DFT results

titanium tantalum silicide (TiTaSi$_2$) in Pm, at 5 GPa by DFT-PBE -> theoretical band gap 0.0 eV
Cu2GaAlO4 in P-3m1 by rSCAN -> formation energy -1.9 eV per atom
corundum-type In2O3 in R-3c by PBE+D3 -> theoretical smallest direct gap 1.195 eV [measured: In2O3 (Ia-3): band gap 2.6 eV]
chalcopyrite silver thioaluminate in I$\bar{4}$2d by DFT-r2SCAN (remark: doubtful: it includes the strain energy of another functional's geometry) -> formation energy -0.9 eV per atom
bismuth vanadium selenide (BiVSe$_4$) in P$\bar{6}$m2 by PW91 (remark: doubtful: it includes the strain energy of another functional's geometry) -> formation energy -0.2 eV per atom
Sr$_2$Cu$_3$O$_4$Br$_2$ in I4/mmm by PW91 -> density of states within about 0.4 eV of the Fermi level 0.324 states/eV per atom, largest spin moment on one atom 0.000 μB
intermetallic Zr$_6$PdZn in Pm$\bar{3}$ by DFT-PBEsol -> density of states within about 0.2 eV of the Fermi level 1.301 states/eV per atom
TiSSe, sheet by DFT-r2SCAN -> density of states within about 0.2 eV of the Fermi level 0.126 states/eV per atom
ZnAg6Cl8 in Fm-3m by GFN1-xTB (tight binding) -> bulk modulus 55 GPa
NaLuTi2O6 in Amm2 by DFT-HSE06 -> theoretical smallest direct gap 4.503 eV
ordered InTe$_{0.5}$Se$_{0.5}$ in P6$_3$mc by r2SCAN+D3(BJ) -> theoretical band gap 0.6 eV
ordered In$_{0.25}$Ga$_{0.75}$Te$_{0.5}$Se$_{0.5}$ in P3m1 by vdW-DF -> mean electron effective mass 0.08 electron masses
intermetallic IrCoAl$_2$ in P4/mmm by SevenNet-l3i5 (machine-learned potential) -> bulk modulus 216 GPa
NaAgBr2 in P4/mmm by DFT-PBEsol -> density 5.031 g/cm³, mean distance to the nearest neighbour 2.882 Å, lattice constant a 4.080 Å, lattice constant c 5.763 Å, mean distance from the Br site to its 6 nearest neighbours 2.884 Å
ordered PbS$_{0.5}$Te$_{0.5}$ in R$\bar{3}$m, +1% biaxial strain in the (11-20) plane by optB88-vdW -> theoretical smallest direct gap 0.759 eV
magnesium tin oxide (MgSn$_5$O$_6$) in P4mm, +2.4% biaxial strain in the (001) plane by PBE+D3(BJ) (remark: doubtful) -> energy relative to the unstrained cell 9.522 meV/atom
ScAlSi$_2$O$_7$ in C2 by DFT-PBEsol -> density 3.459 g/cm³, mean distance to the nearest neighbour 1.698 Å, lattice constant a 6.277 Å, lattice constant b 8.153 Å, lattice constant c 4.603 Å, β of the conventional cell 101.9 °
HfSSe in P2/m, +3% biaxial strain in the (100) plane, other dimensions held by MACE-MPA-0+D3(BJ) (machine-learned potential) -> lowest optical phonon at the zone centre (negative if imaginary) 51.65 cm⁻¹
AlB$_3$P$_4$ in P$\bar{4}$3m, +1.5% uniaxial strain along [111] by DFT (LDA) -> theoretical smallest direct gap 0.760 eV
Ge3Si in P-6m2, +2% uniaxial strain along [0001], other dimensions held by GFN1-xTB (tight binding) -> theoretical band gap 0.0 eV
Ge5Si in P3m1, +2.25% biaxial strain in the (11-20) plane by Tersoff (force field) -> volume 23 Å³ per atom
ordered Sc$_2$CTe$_{0.5}$Se$_{0.5}$ in R3m by DFT-HSE06 -> theoretical smallest direct gap 0.978 eV
GeSi$_2$N$_4$ in P2$_1$/m, +2% biaxial strain in the (001) plane, other dimensions held by DFT-PBE -> mean distance to the nearest neighbour 1.776 Å, shortest distance from Ge to its first shell of neighbours 1.853 Å, longest distance from Ge to its first shell of neighbours 1.891 Å
ordered Sn$_{0.5}$Ge$_{0.25}$Si$_{0.25}$O$_2$ in Pm by r2SCAN+rVV10 -> mean electron effective mass 0.24 electron masses
yttrium scandium aluminum oxide (YScAl$_2$O$_6$) in P2$_1$/c, at 7.5 GPa by DFT-PBE -> hole mass (harmonic mean over directions) 1.160 m_e
ordered Sc$_{0.5}$In$_{0.5}$N in R$\bar{3}$m by r2SCAN+rVV10 -> formation energy -1.1 eV per atom
potassium silver sulfide (K$_5$AgS$_3$) in P$\bar{6}$2m by PW91 (remark: doubtful) -> hole mass (harmonic mean over directions) 4.514 m_e
ordered Si$_{0.5}$Sn$_{0.5}$ in R$\bar{3}$m by DFT-PBE -> lattice constant a 4.228 Å, lattice constant c 21.50 Å, density 4.394 g/cm³, mean distance to the nearest neighbour 2.572 Å, shortest distance from Sn to another atom 2.619 Å
intermetallic Ni$_3$Cu$_3$Sn$_2$ in R$\bar{3}$m by PET-OMat-S (machine-learned potential) -> elastic constant C11 218.9 GPa, elastic constant C12 113.1 GPa, elastic constant C13 87.50 GPa, elastic constant C33 231.9 GPa, elastic constant C44 27.36 GPa
ordered Sn$_{0.5}$Si$_{0.5}$O$_2$ in P$\bar{4}$2$_1$m, on the lattice of SnGeO4 by DFT-r2SCAN -> elastic constant C13 115.3 GPa, elastic constant C33 442.8 GPa, elastic constant C44 77.04 GPa, Poisson's ratio (Hill average) 0.230, longitudinal speed of sound in a polycrystal 7.199 km/s, transverse speed of sound in a polycrystal 4.263 km/s
lithium nickel dioxide in I4$_1$/amd by MACE-MPA-0 (machine-learned potential) -> volume 9 Å³ per atom
indium zinc fluoride (In$_2$ZnF$_4$) in I4/mmm by PET-OMat-S (machine-learned potential) (remark: without LO-TO splitting) -> highest zone-center phonon frequency 369 cm⁻¹